Calculated properties

| formula | space group | case | functional | remark | result |
|---|---|---|---|---|---|
| FeZn7 | Fm-3m | - | WC | - | density of electronic states g(E) within roughly 0.2 eV on either side of the Fermi level 0.338 states/eV per atom; spin polarization around the Fermi energy -25.39 %; maximum local spin moment 1.900 μB |
| Ba2In7Sn | P-4m2 | - | optPBE-vdW | - | density of electronic states g(E) within roughly 0.2 eV on either side of the Fermi level 0.333 states/eV per atom |
| AgCu4Ta | F-43m | at the lattice parameters of TaRhCu4 | PBEsol | - | density of electronic states g(E) within roughly 0.2 eV on either side of the Fermi level 0.232 states/eV per atom; Hill shear modulus 102.6 GPa; modulus of elasticity (Hill average) 268.0 GPa; elastic constant C11 344.1 GPa; elastic constant C12 172.9 GPa; elastic constant C44 115.8 GPa |
| Cd3Mg5 | Cmmm | at the lattice parameters of Mg5Ag3 | PBEsol | - | density of electronic states g(E) within roughly 0.2 eV on either side of the Fermi level 0.312 states/eV per atom |
| Mn5Ni | P-62m | - | LDA (VWN) | - | density of electronic states g(E) within roughly 0.2 eV on either side of the Fermi level 1.297 states/eV per atom |
| Hf3S4Te2 | P3m1 | - | optB88-vdW | - | density of electronic states g(E) within roughly 0.2 eV on either side of the Fermi level 0.234 states/eV per atom |
| CaIn7Ir2 | I4/mmm | - | HSE06 | - | density of electronic states g(E) within roughly 0.2 eV on either side of the Fermi level 0.468 states/eV per atom; Hill shear modulus 30.58 GPa; modulus of elasticity (Hill average) 80.58 GPa; elastic constant C11 124.1 GPa; elastic constant C12 49.08 GPa; elastic constant C13 58.00 GPa |
| Al2Hf2Ni3Pd | P3m1 | uniaxial [11-20] strain of -1% | PBEsol | - | density of electronic states g(E) within roughly 0.2 eV on either side of the Fermi level 0.595 states/eV per atom; strain-induced change in total energy 0.904 meV per atom; axial stress under uniaxial loading (tensile positive) -1.838 GPa |
| Fe2Ge2LaTi | P-3m1 | - | BEEF-vdW | - | density of electronic states g(E) within roughly 0.2 eV on either side of the Fermi level 0.698 states/eV per atom |
| Co8Ag | I4/mmm | - | r2SCAN | - | density of electronic states g(E) within roughly 0.2 eV on either side of the Fermi level 0.656 states/eV per atom; spin polarization around the Fermi energy -61.55 %; maximum local spin moment 1.854 μB |
| GePdPtSi | Pm | uniaxial [001] strain of +1% | PBEsol | - | density of electronic states g(E) within roughly 0.2 eV on either side of the Fermi level 0.261 states/eV per atom; strain-induced change in total energy 0.730 meV per atom; axial stress under uniaxial loading (tensile positive) 1.398 GPa |
| La2FeRhGe4 | Amm2 | +1.5% biaxial strain in the (010) plane | PBEsol | doubtful: the average over energy may be far from the value at the Fermi level itself, and can even change the other way | density of electronic states g(E) within roughly 0.2 eV on either side of the Fermi level 0.496 states/eV per atom |